Calculated properties

With PET-OMAD-S (machine-learned potential), we obtain for In4PbGe3Te4 (space group Cm) (remark: doubtful: it includes the strain energy of another functional's geometry) a mixing energy relative to InGeTe and InPbTe in the R-3m structure of -0.389 meV/atom.